First-principles data

substitutional carbon defect (C_Si) near the SiO2-on-SiC interface (4H polytype, (1-100) plane), at a depth of 5.8 Å in amorphous SiO2 from interface 1, 4-fold coordinated by O by r2SCAN (remark: one site in one model; shallow levels aren't counted; includes a wider rearrangement of the stack) -> most stable charge state from the VBM to the CBM of 4H-SiC 0.00 e